DFT results

Crystal	Symmetry	System	Theory	Remark	Result
MnFeW₂Si₄	Pmc2₁, no. 26	2/2 superlattice	r2SCAN+rVV10	-	density of states within about 0.4 eV of the Fermi level 0.545 states/eV per atom; spin polarisation near the Fermi level -1.72 %; largest spin moment on one atom 2.352 μB
NiCuAl₂	P4/mmm, no. 123	-	PW91	doubtful: it includes the strain energy of another functional's geometry	formation energy -0.44 eV/atom
ZrTiTa₂W₂	Pmna, no. 53	2/2 superlattice	PBEsol	-	mean distance from Zr to its 6 nearest neighbours 2.694 Å
NaBiTe₂	I4₁/amd, no. 141	-	RPBE+D3	doubtful: it includes the strain energy of another functional's geometry	formation energy -0.54 eV/atom